RPBE//rev-vdW-DF2 gives the reaction W(OH)* → W* + OH* on Si-terminated tetragonal WSi2(112) (remark: this method puts whole depositions too far uphill) a reaction energy at infinite separation of the adsorbed species of 0.64 eV.
RPBE//rev-vdW-DF2 gives Al(CH3)3F* → Al(CH3)2F* + CH3* on Al-terminated Al3Ti(110) (remark: this method puts whole depositions too far uphill) a reaction energy at infinite separation of the adsorbed species of -0.20 eV.
RPBE//rev-vdW-DF2 gives dissociation of adsorbed CH into C and H adatoms on the Al-terminated RuAl(100) surface (remark: not checked against measurements) a reaction energy at infinite separation of the adsorbed species of 0.43 eV.
optB88-vdW//rev-vdW-DF2 predicts that Mo(acac)3* → Mo(acac)2* + acac* on Mo(110) (acac: acetylacetonate) (remark: this method puts whole depositions too far uphill) has a reaction energy at infinite separation of the adsorbed species of -0.97 eV.
HSE06-D3(BJ)//r2SCAN+rVV10 predicts that the reaction O-H* + TiCl4 → O-TiCl3* + HCl at a full inhibitor layer of butanethiol (bound by BuSH + OH* → C4H9S* + H2O; 2.7 per nm²) on amorphous TiO2 surface with an OH density of 4.1 nm⁻² (1.46 nm² cell) (remark: not checked against measurements; one patch of a glass that a learned potential made; the separated products may be too high) has a reaction energy from the separated reactants to the separated products of -0.80 eV.
r2SCAN+rVV10//rev-vdW-DF2 predicts that the reaction B2* → 2 B* on Rh(111) (remark: not checked against measurements; the slab's lower magnetic state isn't used) has a reaction energy at infinite separation of the adsorbed species of -0.13 eV.
RPBE//rev-vdW-DF2 gives surface decomposition of Ru(CH3CH)* to Ru* + CH3CH* over Ru(10-11) (remark: this method puts whole depositions too far uphill) a reaction energy at infinite separation of the adsorbed species of -0.27 eV.
r2SCAN+rVV10 gives the reaction O-H* + O-ZnEt* → (O)2Zn* + C2H6 (later ligand exchange; following O-H* + ZnEt2 → O-ZnEt* + C2H6; the grafted Zn is bonded to two O of the surface) on amorphous InGaZnO4 surface with an OH density of 6.9 nm⁻² (1.16 nm² cell) (remark: not checked against measurements; one patch of a glass that a learned potential made) a reaction energy to infinitely separated products (best site among those sampled) of 1.13 eV.
r2SCAN+rVV10//rev-vdW-DF2 gives the reaction MoO(OH)N* → MoON* + OH* on Mo/N-terminated β-Mo2N(001) (remark: this method puts whole depositions too far uphill) a reaction energy at infinite separation of the adsorbed species of 0.73 eV.
rev-vdW-DF2//r2SCAN+rVV10 predicts that the etch step (*Si)SiHCl2 → *SiH + SiCl2(g) (SiCl2 leaving) on (111) surface of silicon with every outermost atom terminated by a single hydrogen atom (1.15 nm² cell) (remark: not checked against measurements) has a reaction energy (to the adsorbed products, before desorption) of 1.40 eV.
rev-vdW-DF2//r2SCAN+rVV10 gives the reaction SiCl2(g) → SiCl2* (addition to dangling bonds; the Si atom bridges the two sites) at the two atoms of one dimer (bare Ge and bare Ge) on otherwise Cl-covered Ge(001)-2×1 (2.56 nm² cell) (remark: not checked against measurements) a reaction energy relative to the separated reactants of -1.57 eV.
rev-vdW-DF2//r2SCAN+rVV10 gives the ligand transfer F* + Hacac → acac* + HF, which hands acac to a top Hf atom (originally bonded to 5 F and 1 O) on a-HfO2 with an areal fluorine density of 6.7×10¹⁴ cm⁻² (1.19 nm² cell) (remark: not checked against measurements; one patch of a glass that a learned potential made; the product has a lower form; the surface is metastable, as it has a lower form) a reaction energy from the separated reactants to the separated products of 0.36 eV and a desorption energy (E_des) of the gas-phase product of 0.91 eV.
r2SCAN+rVV10//rev-vdW-DF2 predicts that SiF4(a) → SiF3(a) + F(a) on the Si-terminated (10-12) face of NbSi2 (remark: not checked against measurements) has a reaction energy at infinite separation of the adsorbed species of -0.27 eV.
optB88-vdW//rev-vdW-DF2 predicts that the reaction AlCpCl2* → AlCpCl* + Cl* on Al-terminated θ-CuAl2(001) (remark: this method puts whole depositions too far uphill) has a reaction energy at infinite separation of the adsorbed species of 0.15 eV.
r2SCAN+rVV10//rev-vdW-DF2 gives the reaction CH3CH2CH2CH3* → CH3CH2CH2CH2* + H* on Si-terminated ZrSi2(021) (axes c < a < b) (remark: not checked against measurements) a reaction energy at infinite separation of the adsorbed species of -0.95 eV.
rev-vdW-DF2 predicts that the reaction Mo(PF3)6* → Mo(PF3)5* + PF3* on Si-terminated tetragonal MoSi2(112) precovered with 15.7 Si per nm² (1.65 nm² cell) (remark: this method puts whole depositions too far uphill; the surface itself rearranges; the layer rearranges into a lower form than its reference; the search may have missed a lower arrangement of the layer; the layer is metastable) has a reaction energy at infinite separation of the adsorbed species of -0.56 eV.